Simulation summary

Task: estimate the rSCAN result for WSi3C4 (P3m1).
Answer: volume 10.9 Å³ per atom